Pt on Ga's site in zinc-blende GaP in F-43m (charge +1, spin 1, about Cs symmetry, nucleus: P with 4 Ga at 2.35 to 2.36 Å, 5.96 Å from the atom with the most spin, mean of 2 alike) was studied in HSE06 hybrid DFT (remark: the ground state is unsure; the isotropic part lacks core polarization), where its eigenvalue of A(³¹P) closest to zero equals 9.23 MHz, its median-magnitude eigenvalue of A(³¹P) equals 9.69 MHz and its ³¹P A-tensor principal component of greatest magnitude equals 31.6 MHz.